h-BN (P63/mmc), N on B's site, at the measured lattice, charge -1, spin 1/2, about Cs symmetry, nucleus: B with 3 N at 1.38 to 1.48 Å, 2.84 Å from the atom with the most spin, mean of 2 alike
functional: HSE06 hybrid DFT
remark: a lower, rearranged state exists; in a test radical the isotropic part was over 25% off the all-electron value
boron-11 hyperfine tensor eigenvalue closest to zero: -1.33 MHz
¹¹B principal hyperfine component A$_{2}$ (intermediate in magnitude): -2.17 MHz
boron-11 HFC principal value (largest in magnitude): -5.72 MHz
core spin-polarisation contribution to the ¹¹B Fermi contact term: -1.38 MHz